Simulation summary

DFT-HSE06 run on an N vacancy near the interface of SiO2 on Si3N4 (model 2), 0.4 Å into the amorphous SiO2 from interface 2, at a site bonded to 3 Si, Fermi level at the VBM of amorphous Si3N4, against N2 molecules (remark: one site in one model; includes a wider rearrangement of the stack; the defect moves or rebonds away from this site; not checked against measurements) finished: formation energy (charge +1) = 0.89 eV
RPBE//rev-vdW-DF2 run on SiHN(CH2CH(CH3)(O))(CH3)2 adsorbed on the Ni(111) surface (remark: the same calculation in rev-vdW-DF2 missed its lab check) finished: formation energy (against CH4(g), H2O(g), NH3(g), SiH4(g) and H2(g)) = 5.43 eV
HISS run on V_Si near the SiO2/4H-SiC(1-100) interface, 1.0 Å into the 4H-SiC from interface 1, at a site bonded to 3 C + 1 O, Fermi level at the VBM of 4H-SiC, against Si (remark: one site in one model; the defect moves or rebonds away from this site; includes a wider rearrangement of the stack; not converged with the cell's size; not checked against measurements) finished: formation energy (charge +3) = 2.81 eV
rev-vdW-DF2 run on AlCl2 adsorbed on the (100) facet of NiAl with Al as the terminating layer (remark: this method missed its lab check) finished: formation energy (against Al(s), HCl(g) and H2(g)) = -3.72 eV
r2SCAN+rVV10//rev-vdW-DF2 run on Al(CH3CH(CH2)CH3)I adsorbed on Al/Cu-terminated θ-CuAl2(101) (remark: the same calculation in rev-vdW-DF2 missed its lab check) finished: formation energy (against Al(s), CH4(g), HI(g) and H2(g)) = 0.50 eV
r2SCAN+rVV10//rev-vdW-DF2 run on CH3CHI on F/Ru(0001) at an F precoverage of 11.8 atoms/nm², surface cell area 1.02 nm² (remark: the same calculation in rev-vdW-DF2 missed its lab check on clean surfaces) finished: formation energy (against CH4(g), HI(g) and H2(g)) = 1.40 eV, change in adsorption energy from the clean surface (positive if weaker) = -0.53 eV
optB86b-vdW on r2SCAN geometries run on TiSi2 (Cmcm), neutral Si vacancy, rich limits from the elemental reference phases or the onset of spontaneous vacancy formation, neglecting secondary compound phases (remark: not checked against measurements) finished: formation energy (Ti-rich) = 0.03 eV, formation energy (Si-rich) = 0.88 eV
rev-vdW-DF2 run on CH2OH* on Rh(211) with C5H5 preadsorbed at 1.7 nm⁻², surface cell area 1.78 nm² (remark: this method missed its lab check on clean surfaces; the search may have missed a lower arrangement of the layer) finished: formation energy (against CH4(g), H2O(g) and H2(g)) = 0.66 eV
HISS run on vacancy on the Si site near the interface of the HfO2/SiO2 layers on Si(001), 1.7 Å into the Si from interface 1, upper (001) face of Si against SiO2, site bonded to 4 Si, E_F at the Si VBM, vs. Si (remark: one site in one model; includes a wider rearrangement of the stack; not checked against measurements) finished: formation energy (charge 0) = 3.95 eV, formation energy (charge -1) = 4.78 eV
HISS run on V_O near the a-HfO2/a-Al2O3 interface, 1.9 Å into the a-HfO2 layer from interface 1, bonded to 3 Hf, E_F at E_V(a-HfO2), reference: O2 molecules (remark: one site in one model; not checked against measurements) finished: formation energy (charge +1) = 2.35 eV, formation energy (charge 0) = 6.85 eV, formation energy (charge -1) = 12.06 eV, formation energy (charge -2) = 17.13 eV
DD-PBE0 run on interstitial F in amorphous Ga-Zn oxide (Ga:Zn = 1:1), at a site where it rests at charge -1 as a fluoride ion, with F bonded to Zn at 1.94 Å, Zn at 1.99 Å, Fermi level at the conduction band minimum, against ½F2 (remark: a learned potential made the glass; not checked against measurements; one site in one model; includes a lasting rearrangement of the glass) finished: formation energy (charge -1) = -4.34 eV
r2SCAN+rVV10 run on O vacancy near the interface between amorphous HfO2 and monolayer WS2, HfO2 on top, interface 2, 5.1 Å into a-HfO2, site CN = 3 (Hf), ε_F at VBM of ML-WS2, μ set by the O2 molecule (remark: one site in one model; the defect moves or rebonds away from this site; not converged with the cell's size; a lower structure may be missing; not checked against measurements) finished: formation energy (charge +2) = 0.24 eV